First-principles data

According to r2SCAN on HSE06 geometries, a substitutional iron impurity at the yttrium site in cubic yttrium(III) oxide (charge +1, spin 2, on the Y site with 6 O at a mean 2.28 Å, about Ci symmetry, nucleus: Y with 6 O at 2.22 to 2.39 Å, 3.43 Å from the atom with the most spin, mean of 2 alike) (remark: hardly checked against measurements for such a metal; the isotropic part lacks core polarization) has an A_iso(⁸⁹Y) of -1.88 MHz and an anisotropic ⁸⁹Y hyperfine parameter b (A∥ = a + 2b) of -0.29 MHz.